{"formula": "CdTl2Br8", "sg": "P-3", "xc": "HSE06 hybrid DFT", "calculated minimum direct energy gap [eV]": 2.13}
{"formula": "ZrV2O7", "sg": "R-3m", "experiment": "ZrV2O7 (Pa-3): optical gap 2.05 eV (ceramic, 298 K, UV-vis absorption); ZrV2O7 (cubic, Pa-3): density 3.0223 g/cm³ (ceramic, 300 K, XRD Rietveld refinement)", "xc": "HSE06 hybrid DFT", "calculated minimum direct energy gap [eV]": 4.03, "calculated density [g/cc]": 2.59}